A V atom (in C3H7O2V; bonded to 2 O, and to 2 O of the surface) of the adsorbed product of the step O-VO(OiPr)2* + H → O-VO(OiPr)* + iPrOH (earlier: VO(OiPr)3 binds at O-H and loses OiPr as iPrOH) on α-cristobalite SiO₂(101) slab with single (Q3) silanols at a coverage of 4.9 nm⁻² (at a coverage of 0.61/nm²) was studied in HSE06 ΔSCF on r²SCAN+rVV10 geometries (remark: not checked against measurements; the product may have lower forms; about the mean of a spin-split line; less sure for a transition metal in a compound), where its core-level V 2p3/2 binding-energy shift (relative to V bonded to 4 O in gaseous VO(OiPr)3) equals -1.08 eV.